Calculated properties

When a Ga atom (bonded to 4 O; 3.38 Å from the defect) at an O vacancy holding one H (charge +1; as H on metal; the missing O was bonded to 3 In; nearest metals In at 2.0 Å, In at 2.2 Å, In at 2.5 Å, Ga at 3.4 Å and In at 3.4 Å) in non-crystalline In-Ga oxide of metal composition In:Ga = 1:1 is calculated with LAK on r2SCAN geometries (remark: such values missed their lab check; a learned potential made the glass), the ⁷¹Ga NMR quadrupolar coupling parameter C_Q is 21.9 MHz.

We ran transition-state theory on rev-vdW-DF2//r2SCAN+rVV10 on the reaction [C5H7O2]* + MoCl5 → Cl* + [C5H7O2]MoCl4 at a full inhibitor layer of acetylacetone (enol) (bound by Hacac + NH2* → C5H7O2* + NH3; 3.4 per nm²) on NH₂/NH-terminated amorphous Si₃N₄ (4.3 NH₂/nm², 4.3 NH/nm²) (1.16 nm² slab cell, gas phase at 10 Pa) (remark: not checked against measurements; a higher saddle may lie on the way; from a constrained structure, not a true saddle; its edge-sharing tetrahedra may be unusually reactive; one patch of a glass that a learned potential made; the slab has a lower form; with estimated vibrations) and found that its log10 of the site-normalised net rate (s⁻¹) at 250 °C, parallel reactions not considered is -27.9, its log10 of the site-normalised net rate (s⁻¹) at 400 °C, parallel reactions not considered is -22.2 and its log10 of the site-normalised net rate (s⁻¹) at 550 °C, parallel reactions not considered is -18.5.

We ran transition-state theory on optB88-vdW//r2SCAN+rVV10 on tetrakis(ethylmethylamido)hafnium adsorbed on a full inhibitor layer of bis(dimethylamino)dimethylsilane (bound by SiMe2(NMe2)2 + H* → SiC4H12N* + C2H7N; 1.7 per nm²) on a-HfO₂ (6.7 OH/nm²) (1.19 nm² surface unit cell) (remark: not checked against measurements; one patch of a glass that a learned potential made; with estimated vibrations) and found that its Arrhenius E_des for intact molecular desorption at 250 °C is 1.21 eV, its log10 of the rate constant for non-dissociative desorption in s⁻¹ at 150 °C is 6.0, its log10 of the rate constant for non-dissociative desorption in s⁻¹ at 250 °C is 8.8 and its log10 of the rate constant for non-dissociative desorption in s⁻¹ at 350 °C is 10.6.

When the point defect Clᵢ in platinum (Pt) (space group Fm-3m) (in equilibrium with Cl₂ at 1 bar, compound phases excluded) is calculated with PBEsol on rescaled r2SCAN geometries (remark: not checked against measurements; run without spin, though r2SCAN would give the crystal moments; the small cell strains the interstitial, raising its energy), the log10 of the chlorine solubility (atoms per host atom) at 100 °C is -78.7, the log10 of the chlorine solubility (atoms per host atom) at 400 °C is -45.8 and the log10 of the chlorine solubility (atoms per host atom) at 800 °C is -30.4.

When W (space group Im-3m) (in compression along [110], other stresses relaxed) is calculated with r²SCAN, the d(W–W) of the most stretched bond at a compressive strain of 10% is 3.318 Å, the d(W–W) of the most stretched bond at a compressive strain of 11.2% is 3.363 Å, the d(W–W) of the most stretched bond at a compressive strain of 12% is 3.392 Å, the d(W–W) of the most stretched bond at a compressive strain of 12.5% is 3.416 Å, the d(W–W) of the most stretched bond at a compressive strain of 13% is 3.444 Å and the d(W–W) of the most stretched bond at a compressive strain of 14% is 3.518 Å.

We ran B2GP-PLYP-D3(BJ)//ωB97X-D3(BJ) on dissociative electron attachment to gas-phase SnCl₂(OH) producing SnCl₂⁻ and OH (remark: not checked against measurements) and found that its thermodynamic threshold (T = 0 K) is 0.20 eV.

When the point defect As_O in α-aluminum oxide (space group R-3c) (charge state -1) is calculated with PBEsol (partly with r2SCAN force constants) + T-matrix (remark: not checked against measurements; the defect's scattering is probably a little low; a weak resonance can come from the cell's size), the phonon-scattering resonance frequency f_res is 3.2 THz.

We ran r2SCAN + a Boltzmann size-effect model on Ni₃Sn (space group Pmmn) ((100) surface on top, [001] current flow, single-crystal, purely diffuse surfaces, a the shorter of the a and b axes) (remark: not checked against measurements; its bulk resistivity comes from a calculation that missed its lab check) and found that its ρ_film (5 nm, 295 K) is 13.0 uOhm cm, its ρ_film (10 nm, 295 K) is 10.6 uOhm cm and its ρ_film (20 nm, 295 K) is 9.14 uOhm cm.

We ran optB88-vdW//r2SCAN+rVV10 on tetrakis(dimethylamido)hafnium adsorbed on a full inhibitor layer of methanethiol (bound by MeSH → CH3S* + ½ H2; 6.3 per nm²), less one molecule per cell, on bare Ru(0001) (1.57 nm² cell) (remark: not checked against measurements; the inhibitors move aside, over an unknown barrier) and found that its adsorption energy for molecular (undissociated) adsorption, negative if favorable is -0.55 eV.

When the reaction HfCl2* + F* + SiCl4(g) → HfCl3* + SiFCl3(g) at a top Hf atom (originally bonded to already come out onto the surface, 6.3 Å from its site, and has 6 F) on fluorine-terminated m-HfO₂(-111) with a F surface density of 18.3 nm⁻² (1.31 nm² cell of a rebuilt version of the surface) is calculated with rev-vdW-DF2//r2SCAN+rVV10 (remark: not checked against measurements; the surface has many rebuilt forms, and lower ones may exist; the surface is metastable, as it has a lower form), the reaction energy ΔE for taking up the ligand is -0.21 eV.

When a surface Ru atom (bonded to 6 Al and 4 Ru, and to Cl of the adsorbate; 0.1 Å above the adsorbate-free surface's top heavy atom; one of 2 alike) beside intact adsorbed SiCl4 on bare (110) face of RuAl (areal coverage of 1.00 per square nanometer) is calculated with r2SCAN on r2SCAN+rVV10 geometries (remark: at best metastable, as a reacted form is lower), the Ru Bader charge (ground state) is -1.66 e and the Bader charge on Ru in the core-hole state, including the charge of the hole is -1.49 e.

We ran binary-encounter-Bethe (BEB) theory on Hartree-Fock orbitals with an ωB97M-V threshold on gaseous Ru(PhEt)(chd) (name: (1,3-cyclohexadiene)(ethylbenzene)ruthenium) (remark: not checked against measurements; Hartree-Fock's electronic state may differ from DFT's) and found that its Maxwellian-averaged ionization rate coefficient at an electron temperature of 2 eV is 2e-15 m³/s, its Maxwellian-averaged ionization rate coefficient at an electron temperature of 3 eV is 1.1e-14 m³/s, its Maxwellian-averaged ionization rate coefficient at an electron temperature of 5 eV is 6e-14 m³/s and its Maxwellian-averaged ionization rate coefficient at an electron temperature of 10 eV is 2.8e-13 m³/s.